First-principles data

HSEsol predicts that a neutral C(i) center in La4IrPdTe2 (#10) (32-atom cell) has a near-Fermi-level density of states (DOS, window half-width ≈ 0.4 eV) of 0.456 states/eV per atom.
GGA-PBEsol gives YZr3C2S2 (P3m1) a lowest ω_opt(Γ) (< 0 if imaginary) of 98.32 cm^-1.